a-GeO$_{2}$, reaction Ge-O + CH3OH → Ge-OCH3 + H-O of one molecule with one Ge-O bond, one bond chosen as representative, 1.74 Å long, coordination 4 O at the attacked Ge and 2 Ge at the leaving O, angle at that O 126° by PBE0-D3(BJ) on r2SCAN+rVV10 geometries (remark: a learned potential made the glass) → calculated gap of the cell at Γ (before the molecule comes) 5.89 eV, calculated gap of the cell at Γ (with the molecule beside it, before it reacts) 5.68 eV, calculated gap of the cell at Γ (in the product) 5.50 eV
amorphous Ga-Zn oxide (Ga:Zn = 1:1), O atom (bonded to 1 Ga and 3 Zn at 1.93 to 2.16 Å), defect-free, quenched sample 8 by r2SCAN with semicore states (remark: such values missed their lab check; a learned potential made the glass) → quadrupole coupling C_Q of ¹⁷O 4.40 MHz
non-crystalline In-Zn oxide of metal composition In:Zn = 1:1, O atom (neighbours Zn at 1.93 Å (which has 4 O), Zn at 2.04 Å (4 O), In at 2.20 Å (5 O), In at 2.43 Å (6 O); 2.5 Å from the defect) at an O vacancy holding one H (charge +1; as H on metal; the missing O was bonded to 2 In and 2 Zn; nearest metals Zn at 1.9 Å, In at 2.1 Å, In at 2.2 Å, Zn at 2.3 Å and Zn at 3.0 Å) by r2SCAN ΔSCF (remark: not checked against measurements; a learned potential made the glass; without the cell's charged background, about 0.2 eV higher per unit of positive charge) → core-level O 1s binding-energy shift (relative to its element's mean in the defect-free film) 0.23 eV
Mo$_{3}$Al (No. 223), freestanding [110]-oriented nanowire, 0.64 nm in diameter,, 15-atom Al$_{4}$Mo$_{11}$ repeat unit, axial transport at 300 K by r2SCAN (remark: not checked against measurements; another spin state competes) → ballistic conductance (Fermi level shifted by -0.2 eV) 1.50 G₀, ballistic conductance (Fermi level shifted by -0.1 eV) 1.12 G₀, ballistic conductance (Fermi level shifted by +0.1 eV) 2.28 G₀, ballistic conductance (Fermi level shifted by +0.2 eV) 2.13 G₀
amorphous In-Ga-Zn oxide (In:Ga:Zn = 1:3:6), O atom (bonded to 1 In, 1 Ga and 1 Zn; 3.62 Å from the defect) at interstitial H (charge +1; as a hydroxyl; nearest metals Ga at 2.2 Å, Zn at 2.3 Å, Zn at 2.3 Å, Zn at 2.7 Å and Zn at 2.8 Å) by r2SCAN (remark: not checked against measurements; a learned potential made the glass; includes a lasting rearrangement of the glass; without the cell's charged background, about 0.2 eV higher per unit of positive charge; with the core hole its sign may differ) → initial-state O 1s binding-energy shift (relative to its element's mean in the defect-free film) 0.20 eV, initial-state O 1s binding-energy shift (relative to the same atom without the defect) -0.05 eV
Ga DB (3 N back-bonds) with Zn on the Ga site, SiO$_{2}$ on polar Al$_{0.25}$Ga$_{0.75}$N, near-interface, interface 1: metal-face Al$_{0.25}$Ga$_{0.75}$N(0001)/SiO$_{2}$, 0.6 Å into Al$_{0.25}$Ga$_{0.75}$N by r2SCAN (remark: one site in one model; shallow levels aren't counted) → stable charge across the gap of Al0.25Ga0.75N 0.00 e
m-zirconium(IV) oxide, Hf-Ti pair (Hf$_{Zr}$–Ti$_{Zr}$), net charge -2, spin quantum number 1, approx. C1 local symmetry by r2SCAN on HSE06 geometries → net spin on all the Hf atoms 0.01 electrons, net spin on all the O atoms 0.28 electrons, net spin on all the Ti atoms 1.46 electrons, net spin on all the Zr atoms 0.25 electrons
wurtzite aluminium nitride (No. 186), B-N pair (B$_{Al}$–N$_{i}$), charge +1, spin 1, about Cs symmetry, nucleus: Al with 4 N at 1.87 to 1.90 Å, 4.2 Å from the atom with the most spin, mean of 2 alike by HSE06 (remark: the ground state is unsure) → quadrupole coupling eQVzz/h of ²⁷Al 2.21 MHz, field-gradient asymmetry η 0.68, net spin on the atom (in its Voronoi cell) 0.007 electrons, net s spin on the atom (in its PAW sphere) 0.002 electrons, net p spin on the atom (in its PAW sphere) 0.003 electrons, net d spin on the atom (in its PAW sphere) 0.001 electrons